Computed values

SnO (001) (P4/nmm) covered by Pt (100) (Fm3̄m) by r2SCAN+rVV10 (remark: this method failed a lab check: work of separation) => work of separation (WoS) 2.86 J/m^2
Gd₃Ga₅O₁₂ (110) (Ia3̄d) covered by CdSe (110) (F4̄3m) by r2SCAN+rVV10 => work of separation (WoS) 1.27 J/m^2, shortest interatomic distance across the interface 2.18 Å, interface dipole Δ 1.62 eV